CoIrGe (Pnma); r²SCAN; mean Co Bader volume: 10.4 Å^3; mean Ir Bader volume: 17.5 Å^3; mean Ge Bader volume: 11.5 Å^3